Calculations on GdSc2InO6 in P-3m1, no. 164 with B3LYP (remark: doubtful: it includes the strain energy of another functional's geometry) yield a mixing enthalpy with respect to P-3m1 GdScO3 and P-3m1 ScInO3 of 16.43 meV per atom.